cubic Ir (Fm-3m), substitutional Cu on the Ir site at the (111) intrinsic stacking fault
functional: DFT (r2SCAN)
remark: this method missed its lab check
change in fault energy per 1% of sites, estimated for a dilute random solid solution: -16.8 mJ/m²

Rh (Fm-3m), P on Rh's site at the coherent twin boundary on (111)
functional: DFT (r2SCAN)
remark: this method missed its lab check; a lower structure may be missing
change in fault energy per 1% of sites, estimated for a dilute random solid solution: -5.9 mJ/m²

cubic Pt (Fm-3m), substitutional Co on the Pt site at the (111) intrinsic stacking fault
functional: DFT (r2SCAN)
remark: this method missed its lab check; this method probably overstates the magnetism
change in fault energy per 1% of sites, estimated for a dilute random solid solution: 1.8 mJ/m²

hexagonal Ru (P63/mmc), substitutional Si solute on the Ru site at the (0001) deformation fault (I2)
functional: DFT (r2SCAN)
remark: this method missed its lab check
change in fault energy per 1% of sites, estimated for a dilute random solid solution: -22.7 mJ/m²